First-principles data

Formula & Space group & Case & Functional & Result & measured \\
\hline
AgAlO2 & Pna21 & -1% biaxial strain in the (001) plane & HSE06 & calculated smallest direct gap 2.647 eV; median optical transition energy 10.05 eV & - \\
CH4N2Se & P21212 & at 3 GPa & HSE06+D3 & calculated smallest direct gap 3.854 eV; harmonic mean of the directional hole effective masses 0.900 m_0 & - \\
Pb$_5$S$_2$SeTe$_2$ & No. 107 & +3% biaxial strain in the (110) plane & PBEsol & calculated smallest direct gap 0.706 eV & - \\
ZnSe & P63mc & - & GW (G0W0@PBE) & calculated smallest direct gap 2.409 eV & ZnSe (cubic, F-43m): band gap 2.8 eV \\